{"compound": "Cs3AgCl4", "space_group": "C2, monoclinic", "method": "DFT (r2SCAN)", "magnetic moment [μB per atom]": 0.00}
{"compound": "BiO2", "space_group": "C2/c, monoclinic", "system": "gap: HSE06, wavelength: 589, thickness: 500", "method": "r2SCAN with independent particles and HSE06's gap, at long wavelengths", "long-wave refractive index by independent particles": 2.49, "long-wave birefringence by independent particles": 0.143}
{"compound": "LaO(OH)", "space_group": "Pca21, orthorhombic", "method": "hybrid DFT (HSE06)", "calculated band gap [eV]": 5.85}
{"compound": "ThNBr", "space_group": "P4/nmm, tetragonal", "system": "(001) surface", "method": "r2SCAN+D4", "surface energy [J/m²]": 0.18}
{"compound": "SrSiO3", "space_group": "Pbcm, orthorhombic", "method": "r2SCAN+rVV10", "density [g/cm³]": 4.34, "cohesive energy [eV/atom]": 6.32, "lab value": "SrSiO3 (hexagonal SrSiO3): density 3.65 g/cm³ (single crystal)"}
{"compound": "MnSc2TaN4", "space_group": "Cmcm", "method": "DFT (r2SCAN)", "density [g/cm³]": 7.54, "energy above competing phases [meV/atom]": 41, "cohesive energy [eV/atom]": 6.38, "states at Fermi level [per eV per atom]": 0.04}
{"compound": "CsLiCoS2", "space_group": "P21/c, monoclinic", "method": "DFT (r2SCAN)", "largest atomic moment [μB]": 2.25, "magnetisation [T]": 0.00, "lead of parallel spins over the best other order [meV per magnetic atom]": -102}
{"compound": "SrMoF6", "space_group": "Fm-3m, cubic", "method": "DFT (r2SCAN)", "magnetic moment [μB per atom]": 0.00}